Computed values

MgCo3B2 in P6_422 | DFT-r2SCAN | bulk resistivity times mean free path along the axis where the product is largest: 82.6 ×10⁻¹⁶ Ω m²
La2W3Si4 in P2_1/c | DFT-r2SCAN | bulk resistivity times mean free path along the axis where the product is largest: 58.9 ×10⁻¹⁶ Ω m²
Sc3VC3 in Cmcm | DFT-r2SCAN | bulk resistivity times mean free path along the axis where the product is largest: 377 ×10⁻¹⁶ Ω m²
Sc5Au2Ga2 in Cmce | DFT-r2SCAN | bulk resistivity times mean free path along the axis where the product is largest: 35.2 ×10⁻¹⁶ Ω m²
Pt2FeAl in Pmmn | DFT-r2SCAN | bulk resistivity times mean free path along the axis where the product is largest: 29.7 ×10⁻¹⁶ Ω m²
Hf2NiRhCu2Al2 in P-4m2 | DFT-r2SCAN | bulk resistivity times mean free path along the axis where the product is largest: 13.9 ×10⁻¹⁶ Ω m²
Hf6WZn5 in Cmmm | DFT-r2SCAN | bulk resistivity times mean free path along the axis where the product is largest: 30.0 ×10⁻¹⁶ Ω m²
SrNi4Ge4 in I4/m | DFT-r2SCAN | bulk resistivity times mean free path along the axis where the product is largest: 59.3 ×10⁻¹⁶ Ω m²
Pd3Pt2Ag3 in Immm | DFT-r2SCAN | bulk resistivity times mean free path along the axis where the product is largest: 11.8 ×10⁻¹⁶ Ω m²
Co3In4 in R-3m | DFT-r2SCAN | bulk resistivity times mean free path along the axis where the product is largest: 37.3 ×10⁻¹⁶ Ω m²
Ta2VS6 in C2/m | r2SCAN+rVV10 | bulk resistivity times mean free path along the axis where the product is largest: 492 ×10⁻¹⁶ Ω m²
Bi2CuSnSe5 in Cmc2_1 | r2SCAN+rVV10 | bulk resistivity times mean free path along the axis where the product is largest: 60.3 ×10⁻¹⁶ Ω m²